Simulation summary

We ran RPBE on diffusion of the pair of substitutional Ge and a vacancy on Al sites along the Σ3 (112)[1-10] symmetric tilt grain boundary in L12 Al3Sc (remark: not checked against measurements) and found that its defect formation energy at the boundary minus that of the same defect in bulk Al$_3$Sc is -0.69 eV.